{"compound": "Zn6S2TeSe3", "space_group": "P1, triclinic", "method": "GW (G₀W₀@r2SCAN)", "computed electronic band gap [eV]": 2.6}